Computed values

m-HfO$_{2}$, tin-zirconium pair (Sn$_{Hf}$–Zr$_{Hf}$), q = 0 | r2SCAN meta-GGA (remark: such values missed their lab check) | initial-state O 1s core-level binding energy shift relative to the pristine crystal for an atom 0.7 Å from the defect center: 0.14 eV | initial-state O 1s core-level binding energy shift relative to the pristine crystal for an atom 2.3 Å from the defect center: 0.02 eV | initial-state O 1s core-level binding-energy shift relative to the perfect crystal (single atom 2.4 Å from the defect center, lower value of the 2 inequivalent sites at that distance): 0.03 eV | initial-state chemical shift of the oxygen 1s binding energy, referenced to the perfect lattice, for the atom with the higher value of 2 distinct kinds lying 2.4 Å from the centre of the defect: 0.12 eV | mean initial-state O 1s binding energy shift of 2 atoms at 2.9 Å from the defect centre, relative to the pristine crystal: 0.01 eV | initial-state O 1s core-level binding-energy shift relative to the perfect crystal (single atom 3.0 Å from the defect center, lower value of the 2 inequivalent sites at that distance): -0.22 eV
monoclinic ZrO$_{2}$ in P2$_{1}$/c, niobium-strontium pair (Nb$_{Zr}$–Sr$_{Zr}$), q = -1 | r2SCAN meta-GGA (remark: such values missed their lab check) | initial-state O 1s core-level binding energy shift relative to the pristine crystal for an atom 0.7 Å from the defect center: 0.10 eV | initial-state O 1s core-level binding energy shift relative to the pristine crystal for an atom 2.4 Å from the defect center: 0.11 eV | initial-state O 1s core-level binding energy shift relative to the pristine crystal for an atom 2.5 Å from the defect center: -0.61 eV | initial-state O 1s core-level binding energy shift relative to the pristine crystal for an atom 2.6 Å from the defect center: -0.65 eV | initial-state O 1s core-level binding-energy shift relative to the perfect crystal (single atom 2.9 Å from the defect center, lower value of the 2 inequivalent sites at that distance): -0.04 eV | initial-state chemical shift of the oxygen 1s binding energy, referenced to the perfect lattice, for the atom with the higher value of 2 distinct kinds lying 2.9 Å from the centre of the defect: 0.40 eV
ZrHfO$_{4}$ in Pc, carbon-gallium pair (C$_{O}$–Ga$_{Hf}$), -3 charge state, polar o-phase, Hf and Zr ordered on alternate (001) planes, O site with O–Hf = 2.12–2.24 Å (×2) and O–Zr = 2.15–2.26 Å (×2) | r2SCAN meta-GGA (remark: such values missed their lab check) | initial-state chemical shift of the oxygen 1s binding energy, referenced to the perfect lattice, for the atom with the higher value of 2 distinct kinds lying 3.0 Å from the centre of the defect: -0.26 eV | initial-state O 1s core-level binding energy shift relative to the pristine crystal for an atom 3.3 Å from the defect center: -0.41 eV | initial-state O 1s core-level binding energy shift relative to the pristine crystal for an atom 3.5 Å from the defect center: -0.52 eV | mean initial-state O 1s binding energy shift of 2 atoms at 3.6 Å from the defect centre, relative to the pristine crystal: -0.48 eV
monoclinic Ga$_{2}$O$_{3}$, sulfur-vacancy pair (S$_{O}$–V$_{Ga}$), defect charge -3, on Ga sites with 4, 4 and 4 O neighbours at 1.84–1.87, 1.84–1.87 and 1.84–1.87 Å respectively, and the O site with 3 Ga neighbours at 1.84–1.94 Å | r2SCAN meta-GGA (remark: such values missed their lab check) | initial-state O 1s core-level binding-energy shift relative to the perfect crystal (single atom 3.9 Å from the defect center, lower value of the 2 inequivalent sites at that distance): -1.45 eV | initial-state chemical shift of the oxygen 1s binding energy, referenced to the perfect lattice, for the atom with the higher value of 2 distinct kinds lying 3.9 Å from the centre of the defect: -1.38 eV | initial-state O 1s core-level binding energy shift relative to the pristine crystal for an atom 5.5 Å from the defect center: -2.09 eV
hexagonal La$_{2}$O$_{3}$, fluorine-zirconium pair (F$_{O}$–Zr$_{La}$), defect charge +2, at the O position coordinated by 6 lanthanum atoms at 2.73 Å | r2SCAN meta-GGA (remark: such values missed their lab check) | initial-state O 1s core-level binding energy shift relative to the pristine crystal for an atom 3.6 Å from the defect center: 0.22 eV | initial-state O 1s core-level binding energy shift relative to the pristine crystal for an atom 4.2 Å from the defect center: 0.19 eV | initial-state O 1s core-level binding energy shift relative to the pristine crystal for an atom 4.3 Å from the defect center: 0.18 eV
MgO in Fm-3m, N on O's site next to Ti on Mg's site, charge +1 | r2SCAN meta-GGA (remark: such values missed their lab check) | mean initial-state O 1s binding energy shift of 4 atoms at 2.3 Å from the defect centre, relative to the pristine crystal: 1.15 eV | O 1s BE(defective) − BE(pristine), initial state only, 4-atom mean for the lower-valued of 2 kinds of site at 3.2 Å from the defect centre: 0.33 eV | initial-state chemical shift of the oxygen 1s binding energy, referenced to the perfect lattice, for the atom with the higher value of 2 distinct kinds lying 3.2 Å from the centre of the defect: 0.55 eV
rhombohedral LaAlO3 in R-3c, Sr on La's site next to a vacancy of O, charge +1 | r2SCAN meta-GGA (remark: such values missed their lab check) | mean initial-state O 1s binding energy shift of 2 atoms at 2.3 Å from the defect centre, relative to the pristine crystal: 0.31 eV | mean initial-state O 1s binding energy shift of 2 atoms at 2.4 Å from the defect centre, relative to the pristine crystal: 0.33 eV | initial-state O 1s core-level binding energy shift relative to the pristine crystal for an atom 2.9 Å from the defect center: -0.02 eV | O 1s BE(defective) − BE(pristine), initial state only, 2-atom mean for the lower-valued of 2 kinds of site at 3.4 Å from the defect centre: -0.06 eV | mean O 1s BE shift vs. defect-free bulk in the initial-state approximation (2 atoms 3.4 Å from the defect centre, higher-valued of 2 groups at this distance): 0.36 eV | O 1s BE(defective) − BE(pristine), initial state only, 2-atom mean for the lower-valued of 2 kinds of site at 3.5 Å from the defect centre: -0.03 eV